Computed values

Formula; Space group; Functional; Electric field gradient (EFG) Vzz at scandium nuclei [×10²¹ V/m²]; Quadrupole asymmetry parameter for scandium; Absolute value of the nuclear quadrupole coupling constant of scandium [MHz]; Highest NQR transition frequency for Sc [MHz]
Sc4Ru3Au; P4/mmm; DFT-r2SCAN; 0.76; 0.86; 4.04; 0.797